PdNbB (space group Cmcm, #63) was studied in r²SCAN, where its G equals 117 GPa, its Young's modulus equals 303 GPa, its transverse contraction ratio equals 0.29, its density equals 9.32 g/cc, its inverse volume compressibility equals 240 GPa and its elastic anisotropy (universal index) equals 1.1.

Within r²SCAN, AgLaSi2 (space group Cmcm, #63) is found to have a G of 57.5 GPa, a Young's modulus of 143 GPa, a transverse contraction ratio of 0.24, a density of 6.14 g/cc, an inverse volume compressibility of 92.0 GPa and an elastic anisotropy (universal index) of 0.17.

ZrVCu2Ge4 (space group P4mm) was studied in r²SCAN, where its G equals 82.9 GPa, its Young's modulus equals 206 GPa, its transverse contraction ratio equals 0.24, its density equals 7.64 g/cc, its inverse volume compressibility equals 133 GPa and its elastic anisotropy (universal index) equals 0.23.

Al2Ag10Ca (space group Fmmm, #69) was studied in r²SCAN, where its G equals 27.5 GPa, its Young's modulus equals 74.8 GPa, its transverse contraction ratio equals 0.36, its density equals 8.15 g/cc, its inverse volume compressibility equals 89.5 GPa and its elastic anisotropy (universal index) equals 0.64.

Ga2CuIr2FeHf2 (space group P-4m2, #115) was studied in r²SCAN, where its G equals 48.8 GPa, its Young's modulus equals 134 GPa, its transverse contraction ratio equals 0.38, its density equals 13.7 g/cc, its inverse volume compressibility equals 180 GPa and its elastic anisotropy (universal index) equals 1.6.

Within r²SCAN, La7Sb (space group Fm-3m) is found to have a G of 20.7 GPa, a Young's modulus of 51.4 GPa, a transverse contraction ratio of 0.24, a density of 6.81 g/cc, an inverse volume compressibility of 33.2 GPa and an elastic anisotropy (universal index) of 0.34.

Within r²SCAN, MoSc6As2 (space group P-62m, #189) is found to have a G of 47.4 GPa, a Young's modulus of 120 GPa, a transverse contraction ratio of 0.26, a density of 4.61 g/cc, an inverse volume compressibility of 84.0 GPa and an elastic anisotropy (universal index) of 0.40.

Within r2SCAN+rVV10, C21H30CuF6Sb (space group R3) is found to have a G of 4.9 GPa, a Young's modulus of 13.2 GPa, a transverse contraction ratio of 0.34, a density of 1.96 g/cc, an inverse volume compressibility of 14.0 GPa and an elastic anisotropy (universal index) of 1.5.

In experiments on NH4Br (solid, Pm-3m), the density is 2429 kg/m³ (293 K) and the bulk modulus is 16.6 GPa. Within r2SCAN+rVV10, NH4Br (space group P-43m, #215) is found to have a G of 13.3 GPa, a Young's modulus of 33.8 GPa, a transverse contraction ratio of 0.27, a density of 2.57 g/cc, an inverse volume compressibility of 24.2 GPa and an elastic anisotropy (universal index) of 0.01.

Within r2SCAN+rVV10, LaSe2F (space group Pm, #6) is found to have a G of 13.0 GPa, a Young's modulus of 35.3 GPa, a transverse contraction ratio of 0.36, a density of 5.23 g/cc, an inverse volume compressibility of 37.1 GPa and an elastic anisotropy (universal index) of 1.9.

Within r²SCAN, BiLu3O3 (space group C2/m, #12) is found to have a G of 49.9 GPa, a Young's modulus of 130 GPa, a transverse contraction ratio of 0.31, a density of 10.5 g/cc, an inverse volume compressibility of 111 GPa and an elastic anisotropy (universal index) of 0.28.

Within r²SCAN, IrBa4O6 (space group R-3c, #167) is found to have a G of 37.9 GPa, a Young's modulus of 99.4 GPa, a transverse contraction ratio of 0.31, a density of 7.25 g/cc, an inverse volume compressibility of 87.4 GPa and an elastic anisotropy (universal index) of 0.22.

Within r2SCAN+rVV10, Sn2CuTeS3 (space group R-3m, #166) is found to have a G of 21.5 GPa, a Young's modulus of 56.2 GPa, a transverse contraction ratio of 0.31, a density of 5.17 g/cc, an inverse volume compressibility of 43.0 GPa and an elastic anisotropy (universal index) of 2.3.

C7H11NO8Sr (space group P-1, #2) was studied in r2SCAN+rVV10, where its G equals 12.9 GPa, its Young's modulus equals 34.2 GPa, its transverse contraction ratio equals 0.32, its density equals 2.12 g/cc, its inverse volume compressibility equals 27.5 GPa and its elastic anisotropy (universal index) equals 5.7.

Pd2Ba3Sb4 (space group C2/m, #12) was studied in r2SCAN+rVV10, where its G equals 23.8 GPa, its Young's modulus equals 61.8 GPa, its transverse contraction ratio equals 0.30, its density equals 6.57 g/cc, its inverse volume compressibility equals 47.7 GPa and its elastic anisotropy (universal index) equals 0.35.

Within r2SCAN+U, V5Mg8O16 (space group P1, #1) is found to have a G of 86.6 GPa, a Young's modulus of 221 GPa, a transverse contraction ratio of 0.28, a density of 3.98 g/cc, an inverse volume compressibility of 166 GPa and an elastic anisotropy (universal index) of 0.27.